Calculated properties

ScNbC2 (R-3m) | GGA-PBE | bulk modulus: 225 GPa
KRbAgAlF6 (F-43m), neutral K vacancy, 40-atom cell | GGA-PBEsol | mean outward shift of the defect site's first shell of neighbours: 0.123 Å | largest shift of a host atom: 0.131 Å